Computed values

An inhibitor layer of aniline (bound by aniline + OH* → C6H6N* + H2O) on amorphous HfO₂ with 6.7×10¹⁴ OH/cm² (lateral cell area: 1.19 nm²) was studied in rev-vdW-DF2//r²SCAN+rVV10 (remark: r2SCAN+rVV10 missed its lab check on layers' densities and losses; one patch of a glass that a learned potential made; the full layer is unfavourable at 200 °C and 100 Pa), where its saturation coverage (until sites run out or further molecules gain over 0.6 eV less than the first) equals 4.2 molecules per nm².

HF attack in aqueous solution that breaks the Si–Si bond of the silicon model compound SiH₃-SiH₃ (extra explicit waters: 3, etchant: 1 M, mechanism: associative) was studied in ωB97M-V/C-PCM//B3LYP-D4 (remark: this method missed its lab check), where its Gibbs energy barrier at 25 °C (largest rise from the reactants or any minimum reached first) equals 120.0 kJ/mol and its log10 of the Eyring rate per bond in s⁻¹ (25 °C, 1 mol/L of etchant) equals -8.2.

Within optB88-vdW//rev-vdW-DF2, the reaction Ti(HN(CH3)2)(NH)* → Ti(NH)* + HN(CH3)2* on N/Ti-terminated TiN(100) (remark: this method puts whole depositions too far uphill) is found to have a reaction energy (each species adsorbed separately) of 0.42 eV.

Within r²SCAN+rVV10, the etch step HF(g) → F (on 1 In and 1 Zn) + H (on 1 O) (HF splitting its H-F bond, starting over In and O) on bare amorphous InGaZnO4 (1.16 nm² cell) (remark: one patch of a glass that a learned potential made) is found to have a zero-point correction to the adsorption energy before reaction of 0.06 eV and a zero-point correction to the reaction energy (from the separated reactants to the product) of 0.11 eV.

Within DD-PBE0, oxygen vacancy in amorphous mixed In–Ga oxide, metal ratio In:Ga = 1:1 (180-atom model no. 2) (remark: a learned potential made the glass; not checked against measurements; corrected for the glass's own relaxation) is found to have a transition level below conduction band (+2/0, between each charge's most stable site) of 0.21 eV.

Within r²SCAN+rVV10, a free-standing (100) film of 4 cation layers cut from body-centred tetragonal (P42/mnm) ZnO (Miller indices referred to a 5.5 × 5.5 × 3.3 Å cell, clean surface) (remark: not checked against measurements) is found to have a mean bond length of O bound to 3 cations (at the surface) of 1.88 Å, a mean Bader charge of O bound to 3 cations (at the surface) of -1.23 e, a mean bond length of O bound to 4 cations (at the surface) of 1.97 Å and a mean Bader charge of O bound to 4 cations (at the surface) of -1.26 e.

the reaction cyclo[C(CHCH)CHCHCHCHCH]* + O* → cyclo[C(CCH)CHCHCHCHCH]* + OH* on Mo(110) was studied in rev-vdW-DF2, where its C-H distance in the transition state (breaking bond) equals 1.59 Å, its H-O distance in the transition state (forming bond) equals 1.21 Å, its magnitude of the transition state's imaginary frequency (rigid slab) equals 1582 cm-1, its net Bader charge on the adsorbate in the transition state equals -2.63 e and its zero-point correction to the forward barrier equals -0.15 eV.

S replacing O in anatase (titania) was studied in DD-RSH-CAM, where its distance from the S atom to its nearest neighbour, O (charge +6) equals 1.52 Å, its displacement of the S atom from the lattice site (charge +6) equals 2.04 Å, its distance from the S atom to its nearest neighbour, Ti (charge 0) equals 2.27 Å and its displacement of the S atom from the lattice site (charge 0) equals 0.61 Å.